CsPt2Se3 [R-3m], electrons | r2SCAN+SOC (remark: The undoped crystal's own electrons and holes change the coefficient by 10 μV/K or more up to 10¹⁸ per cm³ at 900 K, and the second set's often at heavier doping and lower temperature too. Those values hang on the gap, and on giving electrons and holes the same relaxation time. r2SCAN usually makes a gap too narrow. HSE06 gives these bands a gap of 1.59 eV) | Seebeck coefficient at 600 K (doping 1e+18 per cm³): -592 μV/K | Seebeck coefficient at 600 K (doping 1e+19 per cm³): -395 μV/K | Seebeck coefficient at 600 K (doping 1e+20 per cm³): -206 μV/K | Seebeck coefficient at 600 K (doping 1e+21 per cm³): -61 μV/K